Calculated properties

compound & symmetry & system & functional & result \\
\hline
tetragonal Mg$_4$NiZn$_3$ & P4/mmm & - & DFT-PBEsol & bulk modulus K 63 GPa \\
trigonal Hg$_8$Se$_5$Te$_3$ & P3m1 & - & DFT-PBEsol & VRH shear modulus G 13.35 GPa; VRH Young's modulus 36.55 GPa; elastic tensor component C$_{11}$ 65.28 GPa; elastic tensor component C$_{12}$ 40.89 GPa; elastic tensor component C$_{13}$ 32.68 GPa; elastic tensor component C$_{33}$ 76.55 GPa \\
cubic RhPt$_3$ & Pm$\bar{3}$m & - & DFT-PBEsol & density of electronic states g(E) within roughly 0.2 eV on either side of the Fermi level 1.765 states/eV per atom; mean magnitude of the group velocity on the Fermi surface 3.561 10⁵ m/s; polarization-averaged intraband plasma energy 8.362 eV; direction-averaged resistivity scaling figure of merit (ρ$_{0λ}$) 3.479 10⁻¹⁶ Ω m² \\
tetragonal SrCr$_2$C$_2$ & I4/mmm & under biaxial strain of +1% in the (001) plane & r2SCAN+rVV10 & average volume per atom 14 Å³/atom \\